Simulation summary

- SrCaBi2O6 in R3, -0.75% biaxial strain in the (10-10) plane: DFT-PBEsol average volume per atom 15.0 Å3/atom
- TiYN2 in R-3m: DFT-PBEsol average volume per atom 11.5 Å3/atom
- CdI2-type VI2 in P-3m1, +3% uniaxial strain along [1-100]: DFT (LDA) average volume per atom 29.6 Å3/atom
- AlGaIn2Sb4 in P-4m2: PET-OMAD-S (machine-learned potential) average volume per atom 31.6 Å3/atom
- AgCsTe in P-6m2: rSCAN average volume per atom 37.8 Å3/atom
- LiTiIrSn in F-43m: mBEEF average volume per atom 15.1 Å3/atom
- PdO2 in P63mc, +1% biaxial strain in the (0001) plane: rev-vdW-DF2 average volume per atom 11.6 Å3/atom
- Sr2NF in Fd-3m: DFT-PBEsol average volume per atom 18.4 Å3/atom